At the DFT-LDA level, Hf3TaAl2C2 [P3m1] shows a calculated bandgap of 0.00 eV.
Experiment gives AgGaSe2 (I-42d) a band gap of 1.83 eV. According to HSE06+D3, AgGaSe2 [#115] has a calculated bandgap of 1.03 eV.
At the HSE level, Cd2GeSe4 [#121] shows a calculated bandgap of 2.28 eV.
At the HSEsol level, Sr7Cu8MgO16 [#12] shows a calculated bandgap of 2.03 eV.
According to r²SCAN+U, CaV3O8 [C2/m] has a calculated bandgap of 0.95 eV.
At the G0W0 with spin-orbit coupling level, Y4Bi8Ta3NbO28 [#10] shows a calculated bandgap of 2.58 eV.
At the r²SCAN level, TiTaB3 [#63] shows a calculated bandgap of 0.00 eV.
According to HSE06 with spin-orbit coupling, Sc3SiSe2 [#15] has a calculated bandgap of 0.00 eV.